Compound & Space group & Case & Functional & Remark & max. power factor/τ (T = 300 K) [×10¹⁰ W/(m K² s)] & max. power factor/τ (T = 600 K) [×10¹⁰ W/(m K² s)] & max. power factor/τ (T = 900 K) [×10¹⁰ W/(m K² s)] \\
\hline
MgCdTe$_2$ & P3m1, no. 156 & mobile holes (h⁺) & r2SCAN+SOC & - & 5.8 & 16 & 27 \\
Li$_2$TaO$_3$ & C2/m, no. 12 & electron carriers & r2SCAN+SOC & The undoped crystal's own electrons and holes change the coefficient by 10 μV/K or more up to 10¹⁸ per cm³ at 600 K and up to 10²⁰ at 900 K, and the second set's often at heavier doping and lower temperature too. Those values hang on the gap, and on giving electrons and holes the same relaxation time. r2SCAN usually makes a gap too narrow. HSE06 gives these bands a gap of 1.46 eV & 11 & 22 & 28 \\